{"formula": "tetragonal Ba2InO3Cl", "sg": "P4/nmm, No. 129", "xc": "BEEF-vdW", "theoretical band gap [eV]": 1.98}
{"formula": "AcCuOTe", "sg": "P4/nmm", "case": "+2% biaxial strain in the (001) plane, other dimensions held", "xc": "DD-RSH-CAM", "theoretical band gap [eV]": 2.72}
{"formula": "Mg4RhCd", "sg": "P4/mmm", "xc": "AM05", "theoretical band gap [eV]": 0.00}
{"formula": "hexagonal ZnS", "xc": "HSE06", "theoretical band gap [eV]": 3.45, "measured": "band gap 3.91 eV (2H, 2 K, gap at Gamma)"}
{"formula": "cubic Laves phase CaAl2", "xc": "LDA (VWN)", "theoretical band gap [eV]": 0.00}
{"formula": "AuGeAs2", "sg": "C2/m", "case": "+1.5% biaxial strain in the (010) plane, other dimensions held", "xc": "PBEsol", "theoretical band gap [eV]": 0.00}
{"formula": "rhombohedral Ba3Sb2S4Te2", "sg": "R-3m, No. 166", "xc": "HSE06", "theoretical band gap [eV]": 0.95}
{"formula": "orthorhombic Ni5Sb", "sg": "Cmmm, No. 65", "xc": "LDA", "theoretical band gap [eV]": 0.00}
{"formula": "trigonal Mg2STe", "sg": "P3m1, No. 156", "xc": "LDA", "theoretical band gap [eV]": 1.44}
{"formula": "SrPbTeO6", "sg": "P312", "xc": "B3LYP", "theoretical band gap [eV]": 3.61}
{"formula": "rhombohedral BaCu3", "sg": "R-3m, No. 166", "case": "lattice fixed to that of BaPt3", "xc": "SOGGA11", "theoretical band gap [eV]": 0.00}
{"formula": "tetragonal CaYNO", "sg": "P4/mmm, No. 123", "xc": "HSE06", "theoretical band gap [eV]": 1.76}
{"formula": "LiCu2VS3Se", "sg": "Cm", "xc": "HSEsol", "theoretical band gap [eV]": 1.85}
{"formula": "tetragonal BaAlAu2Zn", "sg": "I-4m2, No. 119", "xc": "WC", "theoretical band gap [eV]": 0.00}
{"formula": "tetragonal BaIr2Sn2", "sg": "I4/mmm, No. 139", "xc": "LDA+SOC", "theoretical band gap [eV]": 0.00}
{"formula": "cubic In3Pb", "sg": "Pm-3m, No. 221", "xc": "N12-SX", "theoretical band gap [eV]": 0.00}